{"compound": "amorphous InGaZnO4", "system": "Zn atom (bonded to 4 O; 2.78 Å from the defect) at an O vacancy holding two H (charge +2; as one H on metal and a hydroxyl; the missing O was bonded to 1 In, 1 Ga and 1 Zn; nearest metals Zn at 1.9 Å, Ga at 2.0 Å, In at 2.5 Å, Ga at 2.7 Å and Ga at 3.1 Å)", "method": "r2SCAN", "remark": "not checked against measurements; a learned potential made the glass; without the cell's charged background, about 0.2 eV higher per unit of positive charge; with the core hole its sign may differ", "initial-state Zn 1s core-level shift (CLS) from the mean Zn binding energy in the defect-free film [eV]": 0.15, "initial-state Zn 1s core-level shift (CLS) from the same atom's binding energy in the pristine structure [eV]": 0.31}